Simulation summary

Calculations on ordered BaZr0.5Ti0.5O3 (No. 25) with rigid-ion Morse (force field) (remark: doubtful) yield a V/N of 13.9 Å³/atom.
Calculations on a nanosheet of TaSe2 (lattice parameters set to MoSe2 values) with rev-vdW-DF2 yield a theoretical band gap of 0.00 eV.
Calculations on AlScLa2O6 (No. 148) ((0001) biaxial strain, ε = +1.6%) with SCAN (remark: doubtful) yield an effective mass of electrons of 2.24 m0.
With PET-OMAD-S (machine-learned potential), we obtain for MoN (No. 194) ((0001) biaxial strain, ε = +0.8%) an energy relative to the unstrained structure of 2.271 meV/atom and an avg. in-plane stress (+ = tension) of 4.582 GPa.
Calculations on Sc2Lu2Si3 (No. 187) (8 GPa) with GGA-PBEsol yield a ΔV/V of -9.292 %.
With GGA-PBEsol, we obtain for AuScPb2 (Fm-3m) a mean density of states in a window of roughly ±0.2 eV centred on E_F of 0.825 states/eV per atom and an average Fermi velocity of 5.000 10⁵ m/s.
Calculations on Sr2HfZrO6 (I4/m) (-1.5% biaxial strain in the (001) plane, other dimensions held) with HSE06@PBE yield a theoretical band gap of 5.77 eV.
With GGA-PBEsol, we obtain for Mo2WTa2C5 (No. 156) ((0001) biaxial strain, ε = +2%) a unit-cell parameter a of 3.000 Å, a c of 14.08 Å, a crystal density of 12.07 g/cm3, a mean nearest-neighbour distance of 2.212 Å, a shortest C–neighbor distance in the first coordination shell of 2.186 Å and a longest C bond length in the first coordination shell of 2.292 Å.